{"formula": "Hg6SeSTe4", "sg": "Cm", "xc": "r²SCAN", "energy of mixing from Hg3SeTe2 and Hg3STe2 in the Cm structure [meV/atom]": 0.456}